{"compound": "HfO2 (Pbcn, SG 60)", "system": "coherent with the (101) plane of the polar phase at +2% biaxial strain, in its own most stable orientation", "method": "r2SCAN meta-GGA", "remark": "not checked against measurements", "pseudocubic lattice parameter, shortest axis [angstrom]": 4.952, "intermediate edge length of the pseudocubic cell [angstrom]": 5.130, "maximum pseudocubic lattice parameter [angstrom]": 5.669}
{"compound": "Gd-doped tetragonal (P42/nmc) ZrO2 with Gd on 6.25% of cation sites and compensating vacancies on 1.56% of O sites", "system": "film constrained in plane to the (111) net of the polar phase, biaxially strained by -2%, own lowest-energy orientation, alloy modeled by one Zr30Gd2O63 SQS", "method": "r2SCAN+rVV10", "remark": "not checked against measurements", "pseudocubic lattice parameter, shortest axis [angstrom]": 5.084, "intermediate edge length of the pseudocubic cell [angstrom]": 5.096, "maximum pseudocubic lattice parameter [angstrom]": 5.199}
{"compound": "tetragonal P42/nmc ZrO2 with Ge substituting 6.25% of the cations", "system": "film constrained in plane to the (001) net of the polar phase, biaxially strained by -2%, own lowest-energy orientation, alloy modeled by one Zr30Ge2O64 SQS", "method": "DFT (PBEsol)", "remark": "not checked against measurements", "pseudocubic lattice parameter, shortest axis [angstrom]": 4.932, "intermediate edge length of the pseudocubic cell [angstrom]": 5.108, "maximum pseudocubic lattice parameter [angstrom]": 5.173}
{"compound": "Ti:Hf0.5Zr0.5O2 in the antipolar Pbca phase, 6.25 cation% Ti", "system": "film constrained in plane to the (001) net of the polar phase, biaxially strained by +1%, own lowest-energy orientation, alloy modeled by one Hf15Zr15Ti2O64 SQS", "method": "DFT-LDA", "remark": "not checked against measurements", "pseudocubic lattice parameter, shortest axis [angstrom]": 4.910, "intermediate edge length of the pseudocubic cell [angstrom]": 5.026, "maximum pseudocubic lattice parameter [angstrom]": 5.237}
{"compound": "monoclinic P21/c-phase ZrO2 containing Ce on 6.25% of the cation sites, with the dopants filling one cation plane and then the adjacent one, normal to the polar phase's c axis", "system": "fully relaxed Zr30Ce2O64 supercell", "method": "DFT (PBEsol)", "pseudocubic lattice parameter, shortest axis [angstrom]": 5.156, "intermediate edge length of the pseudocubic cell [angstrom]": 5.229, "maximum pseudocubic lattice parameter [angstrom]": 5.324}
{"compound": "HfO2:Si (P21/c monoclinic, Si on 6.25% of cation sites) with the dopants filling neighbouring cation layers in turn, the layers normal to the b axis of the polar phase", "system": "fully relaxed Hf30Si2O64 supercell", "method": "r2SCAN meta-GGA", "remark": "not checked against measurements", "pseudocubic lattice parameter, shortest axis [angstrom]": 5.092, "intermediate edge length of the pseudocubic cell [angstrom]": 5.118, "maximum pseudocubic lattice parameter [angstrom]": 5.334}
{"compound": "polar o-ZrO2 with 6.25% of the cations replaced by Y and 1.56% of the O sites left vacant as compensation", "system": "film constrained in plane to the (111) net of the polar phase, biaxially strained by -3%, own lowest-energy orientation, alloy modeled by one Zr30Y2O63 SQS", "method": "DFT (PBEsol)", "remark": "not checked against measurements", "pseudocubic lattice parameter, shortest axis [angstrom]": 5.030, "intermediate edge length of the pseudocubic cell [angstrom]": 5.066, "maximum pseudocubic lattice parameter [angstrom]": 5.193}